Q: What does LDA give for rutile TiO$_2$ with 1 Ti replaced by Al and 1 interstitial hydrogen in a supercell of 8 formula units (lowest-energy site configuration examined, film of (001) orientation biaxially strained to 0%, P1 space group, axes as in ideal rutile with b ≥ a) (remark: the same calculation in r2SCAN+rVV10 missed its lab check; r2SCAN+rVV10 missed a lab check of how strain shifts anatase's soft mode; undoped rutile TiO2 comes out much too soft)?
A: The wavenumber of the soft transverse optical phonon polarised along a is 48 cm^-1, the soft-mode frequency (E ∥ b) is 48 cm^-1, the soft-mode frequency ω$_s$ in the c direction is 110 cm^-1, the soft-mode share of the a-axis lattice permittivity is 0.31, the relative contribution of the soft mode to the lattice dielectric constant along b is 0.35 and the fractional soft-mode contribution to ε$_{ion}$ along c is 0.21.

Q: What does r2SCAN+rVV10 give for rutile TiO$_2$ with 2 Al_Ti and 1 V_O per 8-f.u. cell (most energetically favorable configuration examined, (001) film with -2% biaxial misfit strain, symmetry Cm, ideal rutile parent-cell axes a ≤ b) (remark: this method missed its lab check; r2SCAN+rVV10 missed a lab check of how strain shifts anatase's soft mode; undoped rutile TiO2 comes out much too soft)?
A: The wavenumber of the soft transverse optical phonon polarised along a is 275 cm^-1, the soft-mode frequency (E ∥ b) is 275 cm^-1, the soft-mode frequency ω$_s$ in the c direction is 154 cm^-1, the soft-mode share of the a-axis lattice permittivity is 0.12, the relative contribution of the soft mode to the lattice dielectric constant along b is 0.12 and the fractional soft-mode contribution to ε$_{ion}$ along c is 0.54.

Task: estimate the r2SCAN+rVV10 result for an anatase cell of 8 TiO$_2$ units in which magnesium replaces 1 of the titanium atoms and fluorine replaces 2 of the oxygen atoms (most stable configuration found, fully relaxed cell, Cm symmetry, parent anatase axes a ≤ b) (remark: this method missed its lab check).
Answer: wavenumber of the soft transverse optical phonon polarised along a 148 cm^-1, soft-mode frequency (E ∥ b) 259 cm^-1, soft-mode frequency ω$_s$ in the c direction 307 cm^-1, soft-mode share of the a-axis lattice permittivity 0.23, relative contribution of the soft mode to the lattice dielectric constant along b 0.42 and fractional soft-mode contribution to ε$_{ion}$ along c 0.20

Q: What does r2SCAN+rVV10 give for TiO$_2$ (anatase, 16 f.u.) with Ti partially replaced by 1 Sc and 1 V (relaxed to zero stress, lowest-energy configuration sampled, SG P1, axes as in ideal anatase, a ≤ b) (remark: this method missed its lab check; the cell is polar, so this may be a frozen ferroelectric's response)?
A: The wavenumber of the soft transverse optical phonon polarised along a is 258 cm^-1, the soft-mode frequency (E ∥ b) is 243 cm^-1, the soft-mode frequency ω$_s$ in the c direction is 332 cm^-1, the soft-mode share of the a-axis lattice permittivity is 0.39, the relative contribution of the soft mode to the lattice dielectric constant along b is 0.15 and the fractional soft-mode contribution to ε$_{ion}$ along c is 0.21.

Q: What does LDA give for perovskite SrHfO$_3$ with 1 substitutional Al_Hf and 1 interstitial H in 8 formula units (most favorable arrangement found, cell and ions relaxed, space group P1, referred to pseudo-cubic axes a ≤ b ≤ c) (remark: the same calculation in r2SCAN+rVV10 missed its lab check; the cell is polar, so this may be a frozen ferroelectric's response)?
A: The wavenumber of the soft transverse optical phonon polarised along a is 59 cm^-1, the soft-mode frequency (E ∥ b) is 59 cm^-1, the soft-mode frequency ω$_s$ in the c direction is 59 cm^-1, the soft-mode share of the a-axis lattice permittivity is 0.10, the relative contribution of the soft mode to the lattice dielectric constant along b is 0.18 and the fractional soft-mode contribution to ε$_{ion}$ along c is 0.19.

Q: What does PBEsol give for TiO$_2$ (anatase, 8 f.u.) with Ti partially replaced by 1 Zn and 2 Ta (most stable configuration found, fully relaxed cell, Cm symmetry, parent anatase axes a ≤ b) (remark: the same calculation in r2SCAN+rVV10 missed its lab check; the cell is polar, so this may be a frozen ferroelectric's response)?
A: The wavenumber of the soft transverse optical phonon polarised along a is 50 cm^-1, the soft-mode frequency (E ∥ b) is 48 cm^-1, the soft-mode frequency ω$_s$ in the c direction is 282 cm^-1, the soft-mode share of the a-axis lattice permittivity is 0.30, the relative contribution of the soft mode to the lattice dielectric constant along b is 0.13 and the fractional soft-mode contribution to ε$_{ion}$ along c is 0.17.

Q: What does PBEsol give for rock-salt MgO with 5 Be for Mg in 16 formula units (lowest arrangement found, stress-free, space group P1, pseudocubic axes a ≤ b ≤ c) (remark: the same calculation in r2SCAN+rVV10 missed its lab check; the rock-salt cell is probably only metastable)?
A: The wavenumber of the soft transverse optical phonon polarised along a is 402 cm^-1, the soft-mode frequency (E ∥ b) is 378 cm^-1, the soft-mode frequency ω$_s$ in the c direction is 424 cm^-1, the soft-mode share of the a-axis lattice permittivity is 0.12, the relative contribution of the soft mode to the lattice dielectric constant along b is 0.12 and the fractional soft-mode contribution to ε$_{ion}$ along c is 0.11.

Task: estimate the PBEsol result for a rutile TiO$_2$ supercell (8 formula units) with 1 La and 1 V substituting for Ti atoms (lowest-energy config. found, stress = 0, SG P1, ideal rutile axes, a ≤ b) (remark: the same calculation in r2SCAN+rVV10 missed its lab check; the rutile cell is partly reconstructed; the cell is polar, so this may be a frozen ferroelectric's response; undoped rutile TiO2 comes out much too soft).
Answer: wavenumber of the soft transverse optical phonon polarised along a 246 cm^-1, soft-mode frequency (E ∥ b) 67 cm^-1, soft-mode frequency ω$_s$ in the c direction 101 cm^-1, soft-mode share of the a-axis lattice permittivity 0.17, relative contribution of the soft mode to the lattice dielectric constant along b 0.13 and fractional soft-mode contribution to ε$_{ion}$ along c 0.32

Task: estimate the PBEsol result for a (001) superlattice of rutile TiO2 and SiO2 (3 and 3 cation planes in turn, stress-free, space group Amm2, the ideal rutile cell's axes a ≤ b) (remark: the same calculation in r2SCAN+rVV10 missed its lab check; the cell is polar, so this may be a frozen ferroelectric's response; undoped rutile TiO2 comes out much too soft).
Answer: wavenumber of the soft transverse optical phonon polarised along a 138 cm^-1, soft-mode frequency (E ∥ b) 138 cm^-1, soft-mode frequency ω$_s$ in the c direction 321 cm^-1, soft-mode share of the a-axis lattice permittivity 0.28, relative contribution of the soft mode to the lattice dielectric constant along b 0.28 and fractional soft-mode contribution to ε$_{ion}$ along c 0.19

Task: estimate the r2SCAN+rVV10 result for perovskite SrTiO3 ((001) film clamped to the lattice of SrRuO3, space group Cc, pseudocubic axes a ≤ b) (remark: this method missed its lab check; functionals disagree on how polar it is; the cell is polar, so this may be a frozen ferroelectric's response; its symmetry isn't settled; r2SCAN+rVV10 missed a lab check of how strain shifts anatase's soft mode; omits the quantum motion that keeps real SrTiO3 non-polar).
Answer: wavenumber of the soft transverse optical phonon polarised along a 12 cm^-1, soft-mode frequency (E ∥ b) 12 cm^-1, soft-mode frequency ω$_s$ in the c direction 33 cm^-1, soft-mode share of the a-axis lattice permittivity 0.72, relative contribution of the soft mode to the lattice dielectric constant along b 0.71 and fractional soft-mode contribution to ε$_{ion}$ along c 0.30

Task: estimate the PBEsol result for TiO$_2$ (anatase, 12 f.u.) with 1 of the Ti sites occupied by Pb and 1 of the O sites vacant (relaxed to zero stress, lowest-energy configuration sampled, SG P1, axes as in ideal anatase, a ≤ b) (remark: the same calculation in r2SCAN+rVV10 missed its lab check; the anatase cell is partly reconstructed).
Answer: wavenumber of the soft transverse optical phonon polarised along a 251 cm^-1, soft-mode frequency (E ∥ b) 254 cm^-1, soft-mode frequency ω$_s$ in the c direction 335 cm^-1, soft-mode share of the a-axis lattice permittivity 0.12, relative contribution of the soft mode to the lattice dielectric constant along b 0.21 and fractional soft-mode contribution to ε$_{ion}$ along c 0.09

Task: estimate the r2SCAN+rVV10 result for anatase TiO2 with 1 In for Ti and 1 V for Ti in 8 formula units (lowest arrangement found, stress-free, space group Cmm2, the ideal anatase cell's axes a ≤ b) (remark: this method missed its lab check; the cell is polar, so this may be a frozen ferroelectric's response).
Answer: wavenumber of the soft transverse optical phonon polarised along a 64 cm^-1, soft-mode frequency (E ∥ b) 241 cm^-1, soft-mode frequency ω$_s$ in the c direction 348 cm^-1, soft-mode share of the a-axis lattice permittivity 0.53, relative contribution of the soft mode to the lattice dielectric constant along b 0.62 and fractional soft-mode contribution to ε$_{ion}$ along c 0.32

Task: estimate the r2SCAN+rVV10 result for rutile TiO2 with 2 Al for Ti and 1 O vacancy in 16 formula units (lowest arrangement found, (100) film at -2% biaxial strain, space group Cm, the ideal rutile cell's axes) (remark: this method missed its lab check; the rutile cell can't hold a distortion that may lower it; r2SCAN+rVV10 missed a lab check of how strain shifts anatase's soft mode; undoped rutile TiO2 comes out much too soft).
Answer: wavenumber of the soft transverse optical phonon polarised along a 90 cm^-1, soft-mode frequency (E ∥ b) 90 cm^-1, soft-mode frequency ω$_s$ in the c direction 88 cm^-1, soft-mode share of the a-axis lattice permittivity 0.41, relative contribution of the soft mode to the lattice dielectric constant along b 0.34 and fractional soft-mode contribution to ε$_{ion}$ along c 0.29

Task: estimate the r2SCAN+rVV10 result for the perovskite phase of CdTiO$_3$ (stress-free, space group Pna21, pseudocubic axes a ≤ b ≤ c) (remark: this method missed its lab check; the cell is polar, so this may be a frozen ferroelectric's response).
Answer: wavenumber of the soft transverse optical phonon polarised along a 77 cm^-1, soft-mode frequency (E ∥ b) 77 cm^-1, soft-mode frequency ω$_s$ in the c direction 103 cm^-1, soft-mode share of the a-axis lattice permittivity 0.32, relative contribution of the soft mode to the lattice dielectric constant along b 0.32 and fractional soft-mode contribution to ε$_{ion}$ along c 0.30

Q: What does LDA give for anatase TiO$_2$:Si (1 Si_Ti per 8 f.u.) (P-42m film, (001) orientation, biaxial strain of 0%, a ≤ b along the ideal anatase axes) (remark: the same calculation in r2SCAN+rVV10 missed its lab check; r2SCAN+rVV10 missed a lab check of how strain shifts anatase's soft mode)?
A: The wavenumber of the soft transverse optical phonon polarised along a is 263 cm^-1, the soft-mode frequency (E ∥ b) is 263 cm^-1, the soft-mode frequency ω$_s$ in the c direction is 236 cm^-1, the soft-mode share of the a-axis lattice permittivity is 0.26, the relative contribution of the soft mode to the lattice dielectric constant along b is 0.26 and the fractional soft-mode contribution to ε$_{ion}$ along c is 0.10.

Task: estimate the r2SCAN+rVV10 result for RP-structured Sr$_3$Zr$_2$O$_7$ ((001) film at -2% biaxial strain, space group Cmc21, the ideal Ruddlesden-Popper cell's axes a ≤ b) (remark: this method missed its lab check; r2SCAN+rVV10 missed a lab check of how strain shifts anatase's soft mode).
Answer: wavenumber of the soft transverse optical phonon polarised along a 86 cm^-1, soft-mode frequency (E ∥ b) 86 cm^-1, soft-mode frequency ω$_s$ in the c direction 198 cm^-1, soft-mode share of the a-axis lattice permittivity 0.13, relative contribution of the soft mode to the lattice dielectric constant along b 0.13 and fractional soft-mode contribution to ε$_{ion}$ along c 0.17